Computed values

| Compound | Symmetry | System | Theory | Energy relative to the unstrained cell [meV/atom] | Mean in-plane stress, positive in tension [GPa] |
|---|---|---|---|---|---|
| CoAu2Cu | C2/m, No. 12 | -1% biaxial strain parallel to (100) | SevenNet-0 (machine-learned potential) | 2.147 | -2.352 |